Calculated properties

1. trigonal GeSi₂C₂Sn (No. 156), carbon-site boron (B_C) (next to 3 Si and 1 Sn), 1/8 substitution: r²SCAN+D3(BJ) (remark: doubtful: it includes the strain energy of another functional's geometry) substitution energy -1.4 eV
2. trigonal BiSb₅Te₆ (No. 156), tellurium-site iodine (I_Te) (site 1 of 6), 1/18 substitution: PBE+D3(BJ) (remark: doubtful) substitution energy -0.1 eV
3. 1T-titanium disulphide (No. 164), sulfur-site antimony (Sb_S), +1.5% (0001) epitaxial strain, dopant fraction 1/18: PBE (remark: doubtful: it includes the strain energy of another functional's geometry) substitution energy 1.9 eV
4. Pb4SSe2Te (Pmmm), Br substituting for S, 1 in 4: PBEsol (remark: doubtful) substitution energy -0.1 eV
5. V2CN (P4/mmm), W substituting for V (next to 4 C and 2 N), 1 in 16: SevenNet-0 (machine-learned potential) substitution energy 1.1 eV
6. BP (Imm2), Sn substituting for P, under -1.2% of biaxial strain in the (110) plane, 1 in 16: PBEsol (remark: doubtful) substitution energy 3.6 eV
7. triclinic Ga₂Al₅As₇ (gallium aluminum arsenide) (No. 1), gallium-site magnesium (Mg_Ga), 1/4 substitution: PBEsol substitution energy 0.5 eV
8. rhombohedral Al₂NP (No. 166), nitrogen-site silicon (Si_N), 1/7 substitution: revPBE (remark: doubtful: it includes the strain energy of another functional's geometry) substitution energy 1.5 eV